compound & functional & remark & Ea from the adsorbed reactant [eV] \\
\hline
decomposition of surface-bound SiH2N(CH3)2 to surface-bound SiHN(CH3)2 and hydrogen adatom on Mo(110) & optB88-vdW//rev-vdW-DF2 & the same calculation in rev-vdW-DF2 missed its lab check & 0.21 \\